Formula, Space group, System, Functional, Result
Sr3MnN3 (strontium manganese nitride), No. 63, "substitutional platinum on the manganese site, 1 out of 4", r2SCAN, substitution energy 2.14 eV
Mg4Sc3Ag, P4/mmm, "(110) surface, 9.8 Å film", HSE06, DOS near EF (about ±0.2 eV) 0.676 states/eV per atom